Task: estimate the LDA on rescaled PBEsol geometries result for the step edge parallel to [010] between (100) terraces of iridium (Ir) (Fm3̄m) (unreconstructed, one layer high) (remark: not checked against measurements; not resolved from the numerical error).
Answer: prefactor A of the repulsive energy per unit length A/w² between steps a distance w apart 309 meV Å

Task: estimate the RPBE on rescaled PBEsol geometries result for the step along [011] on the (100) surface of Rh (Fm-3m) (unreconstructed, one layer high) (remark: not checked against measurements; fitted to a few narrow terraces).
Answer: prefactor A of the repulsive energy per unit length A/w² between steps a distance w apart 119 meV Å

Task: estimate the PBEsol result for the {100}-microfaceted close-packed step (A step) on the (111) surface of copper (Cu) (Fm3̄m) (unreconstructed, one layer high) (remark: not checked against measurements; not resolved from the numerical error).
Answer: prefactor A of the repulsive energy per unit length A/w² between steps a distance w apart 32 meV Å